Computed values

TlGeIO₆ (space group #149), Hᵢ; r2SCAN, against HSE06's band edges; distance of the deepest charge transition level from the closer band edge 1.04 eV; depth of the hydrogen interstitial donor level below the conduction band edge 1.04 eV; defect acceptor level above the valence band edge 1.96 eV
NaLi4 (space group I4/mmm), (001) surface; RPBE; ΔE_H (RPBE) -0.36 eV